Computed values

N on S's site beside a vacancy of S in the same plane in free-standing monolayer 2H-MoS2 / HSE06 hybrid DFT (remark: such sites, shapes and spins missed their lab check) / N–Mo bond length to the nearest neighbor (q = +1) 1.94 Å / net Bader charge of N in the +1 charge state -1.13 e / total spin magnetisation (q = 0) 1 μ_B / N–Mo bond length to the nearest neighbor (q = 0) 1.93 Å / net Bader charge of N in the 0 charge state -1.14 e / total spin magnetisation (q = -1) 0.0 μ_B